First-principles data

substitutional Sn on one Si site 4.5 Å below the Si-terminated IrSi(011) surface, cell edges b₀ < a₀ < c₀; BEEF-vdW on rescaled rev-vdW-DF2 geometries (remark: the same calculation in rev-vdW-DF2 missed its lab check on pure metals; a whole plane shifted sideways, so it may depend on the slab's size); substitution energy (Sn taken from solid α-Sn, Si returned to solid Si) 1.67 eV
α-In2Se3 monolayer, at -4% biaxial strain, in a form with sixfold metals and the middle anion moved towards a lower metal, on the polar form's lattice; GGA-PBEsol (remark: not checked against measurements); energy relative to the polar form -102.73 meV per 5-atom cell
amorphous In-Ga oxide (In:Ga = 1:5), Ga atom (bonded to 5 O; 3.70 Å from the defect) at an O vacancy holding two H (charge +2; as one H on metal and a hydroxyl; the missing O was bonded to 3 Ga; nearest metals Ga at 2.0 Å, Ga at 2.2 Å, Ga at 2.6 Å, Ga at 3.2 Å and Ga at 3.4 Å); LAK on r2SCAN geometries (remark: such values missed their lab check; a learned potential made the glass); quadrupole coupling C_Q of ⁷¹Ga 20.4 MHz
clean NiAl(110) slab, surface Ni atom (bonded to 6 Al and 4 Ni, and to In of the adsorbate; 0.2 Å below the adsorbate-free surface's top heavy atom) beside intact adsorbed InCl3, surface coverage 1.08 nm⁻²; r2SCAN on r2SCAN+rVV10 geometries; Bader charge of Ni (ground state) -1.88 e; Bader charge of Ni (with the core hole, counting its charge) -1.09 e
amorphous In-Ga-Zn oxide (In:Ga:Zn = 2:2:1), O atom (bonded to 1 In, 2 Ga and 1 Zn at 1.92 to 2.19 Å), defect-free, quenched sample 3; r2SCAN with semicore states (remark: such values missed their lab check; a learned potential made the glass); quadrupole coupling C_Q of ¹⁷O 2.22 MHz
5-layer stack of WSe2 in AbA BcB CaC AcA CaC stacking, atomic planes listed from the bottom, A/B/C for anions and a/b/c for cations; HSE06 on r2SCAN+rVV10 geometries (remark: not checked against measurements); conduction band minimum relative to the vacuum above (at 0.53 of the way from Γ to K) -3.633 eV; share of the conduction band minimum on layer 1 from the bottom 13 %; share of the conduction band minimum on layer 2 from the bottom 26 %; share of the conduction band minimum on layer 3 from the bottom 29 %; share of the conduction band minimum on layer 4 from the bottom 24 %; share of the conduction band minimum on layer 5 from the bottom 9 %
Si–Si bond cleavage in the silicon cluster model Si(SiH3)F2-SiH3 by HF2⁻ in the presence of NH4⁺ in aqueous solution, associative mechanism, not the lowest pathway located, 3 additional explicit waters, preformed etchant complex at 1 mol/L; LC-ωPBE-D3(BJ)/SMD//B3LYP-D4 (remark: this method missed its lab check; rough, as a constrained structure stands in for a saddle); Gibbs energy barrier at 25 °C (largest rise from the reactants or any minimum reached first) 89.8 kJ/mol
CH3CH2CH2* decomposition to CH3CHCH2* + H* on the Si termination of C49-TiSi2(021) in the a < c < b cell setting; r2SCAN+rVV10//rev-vdW-DF2 (remark: the same calculation in rev-vdW-DF2 missed its lab check); activation barrier from the adsorbed reactant 1.62 eV
N on O's site in amorphous In-Ga-Zn oxide (In:Ga:Zn = 2:3:1), at an O site originally bonded to Ga at 1.83 Å, In at 2.01 Å, In at 2.33 Å; r2SCAN meta-GGA (remark: a learned potential made the glass; not checked against measurements, and a related check on crystals missed; one site in one model); reaction energy of filling the O vacancy (negative if favourable) (from ½N2, charge 0 when empty and -1 when filled, Fermi level at the conduction band minimum) 0.83 eV; reaction energy of filling the O vacancy (negative if favourable) (from ½N2, charge +2 when empty and -1 when filled, Fermi level at the conduction band minimum) -0.63 eV
thermal ALD of Ni2Si on Ni-terminated δ-Ni2Si(100) (axes b < a < c) from NiCp(NO), then SiH4, doses: 10 Pa for 2 s then 100 Pa for 10 s, with 5 s purges; a mean-field microkinetic model on RPBE//rev-vdW-DF2 (worse than guessing on published processes) (remark: this model missed its lab check; the precursor already loosens a ligand as it lands; the model has no sink for the precursor's carbon, so any that stays limits growth; saturation is unsure, as dense layers rebuild the surface; no growth of Ni2Si, with solid C favoured; that may be false, as this functional puts deposition too far uphill; not yet steady); net Ni growth per cycle (400 °C) 0.00 atoms/nm²; net Si growth per cycle (400 °C) 0.00 atoms/nm²
one F atom replacing one O atom in amorphous In-Zn oxide (In:Zn atomic ratio 5:1), O site, originally CN = 3 with r(O–In) = 2.09, 2.10, 2.16 Å; HSE06 hybrid DFT (remark: a learned potential made the glass; not checked against measurements; one site in one model; may include the glass's own relaxation; the ion has left its site, so it's more like an interstitial near a neutral vacancy); transition level below conduction band (+1/-1) -1.12 eV
reaction TiHCl2(g) + e⁻ → TiHCl⁻(g) + Cl(g); r2SCAN-D4//ωB97X-D3(BJ) (remark: not checked against measurements; a ground state's spin is unsure); thermochemical threshold energy at 0 K 3.72 eV
pseudomorphic Pd on Ti(0001); RPBE (remark: the same calculation in r2SCAN+rVV10 missed its lab check on wetting; the slab's magnetism may be an artefact; this method wrongly makes the bulk metal magnetic); energy per atom to add monolayer 1 from the unstrained bulk metal (negative if it wets) -1.29 eV; energy per atom to add monolayer 2 from the unstrained bulk metal 0.28 eV; energy per atom to add monolayer 3 from the unstrained bulk metal 0.11 eV; change in surface energy from the first monolayer, against the bulk metal -2.72 J/m²
amorphous In-Zn-O with In:Zn = 1:3, O atom (bonded to 2 In and 1 Zn; 3.86 Å from the defect) at interstitial H (charge -1; as a hydroxyl; nearest metals Zn at 2.4 Å, Zn at 2.4 Å, In at 2.5 Å, In at 2.6 Å and Zn at 3.4 Å); LAK on r2SCAN geometries (remark: such values missed their lab check; a learned potential made the glass; it may ionize in a larger cell; metals trap two of the electrons, and in HSE06 such forms are almost never as stable as charge +1); quadrupole coupling C_Q of ¹⁷O 2.63 MHz
gaseous SnHEt2, name: diethylhydridotin; ωB97M-V without VV10//ωB97X-D3(BJ); dipole moment 0.82 D
4H-SiC (P63mc) with a substitutional Ge concentration of 1.3×10²¹/cm³ (2.78% of Si lattice sites), periodic supercell, dopant charge state q = 0, h site next to 4 C, undoped r2SCAN cell parameters, site point group 3m, SOC not included; LAK on r2SCAN geometries (remark: not checked against measurements; another form is close in energy, and other methods may prefer it); shift of the valence band edge on doping (aligned at the host's cores) 0.011 eV; spectral weight kept by the valence band edge 99 %; share of the valence band edge on Ge 1.3 %; shift of the conduction band edge on doping (aligned at the host's cores) 0.023 eV; spectral weight kept by the conduction band edge 99 %; share of the conduction band edge on Ge 1.5 %
bare W(110), Cl atom (in ClMo; bonded to Mo, and to 2 W of the surface) of the adsorbed product of the step MoCl3* → MoCl2* + Cl* (earlier: MoCl5 dissociates at its bond to Cl, then the fragment gives Cl to the face), coverage 0.88 per nm²; r2SCAN on r2SCAN+rVV10 geometries (remark: one Cl had left the Mo atom beforehand, which the equation doesn't show; the product may have lower forms); Bader charge of Cl (ground state) -0.64 e; Bader charge of Cl (with the core hole, counting its charge) -0.09 e; adsorbate's gain of Bader electrons with the core hole (which overstates the charge transfer) 0.68
W(CO)2 + C6H6 dissociation channel of the isolated W(C6H6)(CO)2 molecule; B2GP-PLYP-D3(BJ)//ωB97X-D3(BJ) (remark: not checked against measurements); bond dissociation energy at 0 K 3.85 eV
a-Si3N4 slab terminated by NH2 (4.3 nm⁻²) and NH (4.3 nm⁻²), reaction N-H* + Hf(MeCp)2Me2 → N-Hf(MeCp)2Me* + CH4 (Hf(MeCp)2Me2 = dimethylbis(methylcyclopentadienyl)hafnium) at a full inhibitor layer of acetic acid (bound by AcOH + NH2* → C2H3O2* + NH3; 4.3 per nm²), A = 1.16 nm², P = 10 Pa; transition-state theory on rev-vdW-DF2//r2SCAN+rVV10 (remark: not checked against measurements; its edge-sharing tetrahedra may be unusually reactive; one patch of a glass that a learned potential made; the slab has a lower form; with estimated vibrations); log10 of the rate constant of the reaction from the adsorbed state in s⁻¹ (250 °C) -14.2
clean TiN(100) slab, Mo atom (in F5Mo; bonded to 5 F, and to N of the surface) of the adsorbed product of the step MoF6 → MoF5* + F*, surface coverage 0.86 nm⁻²; r2SCAN ΔSCF on r2SCAN+rVV10 geometries (remark: not checked against measurements; the program warned about the relaxation's electronic state; may be in another magnetic state; the product may have lower forms; less sure for a transition metal in a compound); core-level Mo 3d5/2 binding-energy shift (relative to Mo bonded to 6 F in gaseous MoF6, after adding the adsorbate-free surface's work function) -12.40 eV; initial-state part of the Mo 3d5/2 shift (relative to Mo bonded to 6 F in gaseous MoF6, after adding the adsorbate-free surface's work function) -7.18 eV; final-state (screening) part of the Mo 3d5/2 shift (relative to Mo bonded to 6 F in gaseous MoF6, after adding the adsorbate-free surface's work function) -5.22 eV
ZnF2(110), ligand transfer F* + HBr → Br* + HF, which hands Br to a top Zn atom (originally bonded to 5 F), 1.65 nm² cell; RPBE//r2SCAN+rVV10 (remark: not checked against measurements); reaction energy (from the separated reactants to the separated products) -0.07 eV; reaction energy (from the separated reactants to the adsorbed products, before desorption) -0.32 eV; desorption energy of the gaseous product 0.25 eV; reaction energy (from the separated reactants to the separated products, in the surface's lowest form found) -0.20 eV
gas-phase reaction of Pt(PF3)3 with Si2H6 giving the oxidative-addition product Pt(SiH3)2(PF3)3; transition-state theory with Eckart tunneling on ωB97M-V//ωB97X-D3(BJ) (remark: this method missed its lab check on rates; may be far slower at low pressure); log10 of the rate constant in cm³ molecule⁻¹ s⁻¹ (100 °C, high-pressure limit) -16.8; log10 of the rate constant in cm³ molecule⁻¹ s⁻¹ (200 °C, high-pressure limit) -16.4; log10 of the rate constant in cm³ molecule⁻¹ s⁻¹ (300 °C, high-pressure limit) -16.0; log10 of the rate constant in cm³ molecule⁻¹ s⁻¹ (400 °C, high-pressure limit) -15.8
bare beta-Ga2O3(010), reaction Ga* + TaF5(g) → [1 Ta in Ga's place, with 2 F adsorbed]* + GaF3(g) at a top Ga atom (originally bonded to 3 O), surface unit cell of 1.37 nm²; RPBE//r2SCAN+rVV10 (remark: not checked against measurements; the surface is metastable, as it has a lower form); reaction energy of the conversion -1.45 eV
the gas-phase dissociation Te(iPr)Cl⁺ → TeCl + iPr⁺; ωB97M-V//ωB97X-D3(BJ) (remark: not checked against measurements); dissociation energy at 0 K 1.23 eV